Calculated properties

| crystal | system | method | remark | result |
|---|---|---|---|---|
| F-terminated Si(110) (one F per surface Si atom) | etch step (*Si)(*SiF)2SiF + HCl(g) → (*Si)(*SiF)SiClF + *SiHF (HCl breaking the Si-Si chain bond), computational cell spanning 1.25 nm² in the surface plane | HSE06-D3(BJ)//r2SCAN+rVV10 with a CCSD(T) cluster correction | not checked against measurements | adsorption energy of the pre-reaction complex (negative if exothermic) -0.17 eV; reaction energy from separated reactants to product 0.23 eV |
| amorphous SiO₂ with an areal fluorine density of 4.1 atoms/nm² | etch step (*O)2SiF2 + NF3(g) → (*O)SiF3 + *ONF2 (NF3 breaking the Si-O back bond), at the silicon atom that originally has 1.56 and 1.58 Å Si-F bonds and 1.60 and 1.61 Å Si-O bonds, losing the 1.61 Å bond, 1.45 nm² per cell | HSE06-D3(BJ)//r2SCAN+rVV10 with a ωB97M-V cluster correction | not checked against measurements; one patch of a glass that a learned potential made; one site of one small amorphous model; the surface is metastable, as it has a lower form | adsorption energy of the pre-reaction complex (negative if exothermic) -0.20 eV; reaction energy from separated reactants to product -0.25 eV |
| H-covered Ge(110) | reaction GaCH3(g) + H* → GaH(CH3)* (insertion in a surface bond) at a surface Ge atom, 1.36 nm² cell | rev-vdW-DF2//r2SCAN+rVV10 | not checked against measurements | precursor-state adsorption energy before reaction (negative = bound) -0.35 eV; reaction energy relative to the separated reactants -1.29 eV |
| hydroxylated α-Al2O3(0001), with 15.3 bridging OH per nm² | reaction Fe(CO)5 → Fe(CO)4* + CO (neutral ligand's displacement), 1.37 nm² cell | ωB97M-V//r2SCAN+rVV10 | not checked against measurements | precursor-state adsorption energy before reaction (negative = bound) -0.64 eV; net reaction energy including product desorption, from separated reactants to separated products 0.48 eV; reaction energy ΔE, separated reactants → adsorbed products (before desorption) 0.25 eV; desorption energy of the gaseous product 0.23 eV |
| β-Si₃N₄(0001) substrate with reactive-site densities of 6.0 NH₂/nm² and 6.0 NH/nm² | reaction N-H* + VO(OiPr)3 → N-VO(OiPr)2* + iPrOH (first ligand exchange), cell cross-section 1.50 nm² parallel to the surface | r2SCAN+rVV10 | not checked against measurements | precursor-state adsorption energy before reaction (negative = bound) -0.89 eV; net reaction energy including product desorption, from separated reactants to separated products -0.10 eV; reaction energy ΔE, separated reactants → adsorbed products (before desorption) -0.56 eV; desorption energy of the gaseous product 0.46 eV |